First-principles data

When the 36 Zn atoms in In-Ga-Zn oxide (amorphous, 2:1:3 metal atomic ratio) (sample 7, generated by quenching, no defect introduced) is calculated with HSE06 on r2SCAN geometries (remark: such values missed their lab check; a learned potential made the glass), the average absolute nuclear quadrupole coupling constant C_Q of ⁶⁷Zn across all sites is 22.6 MHz, the mean abs(C_Q) of ⁶⁷Zn (30 sites, Zn–O CN = 4) is 22.7 MHz and the mean abs(C_Q) of ⁶⁷Zn (5 sites, Zn–O CN = 5) is 16.5 MHz. We ran DFT-r2SCAN on In-Zn-O in the amorphous phase (In:Zn at. ratio 2:1) (undefected) (remark: such values missed their lab check; a learned potential made the glass) and found that its highest average absolute ⁶⁷Zn quadrupole coupling constant C_Q of 8 quenched models is 23.0 MHz and its 1σ spread in mean magnitude of C_Q for ⁶⁷Zn between 8 independently quenched samples is 1.3 MHz.